Computed values

Q: What does DFT-PBEsol give for Fe5Sb2As2 in Imm2, No. 44?
A: The volume is 14.6 Å³/atom.